At the RPA+ on HSE06's orbitals level, interstitial boron (B_i) diffusion in C (diamond-cubic, q = -1, unpaired electrons: 2) (remark: The program warned of lost_moment) shows a migration energy for three-dimensional diffusion of 4.03 eV.